## ordered W0.75Mo0.25SeTe (P-6m2), antimony on the molybdenum site, 1 in 4
r2SCAN0 results
remark: doubtful: the moment doesn't fit the electron count, so bands are partly filled on this k-mesh
computed widest gap near the Fermi level: 0.243 eV
computed gap between filled and empty levels: 0.000 eV
net spin moment of the cell: 0.500 μB
largest spin moment on one atom: 0.159 μB

## In3Al2N3P2 (Cm), lead on the indium site (site 2 of 3), 1 in 9
r²SCAN results
computed widest gap near the Fermi level: 0.318 eV
computed gap between filled and empty levels: 0.000 eV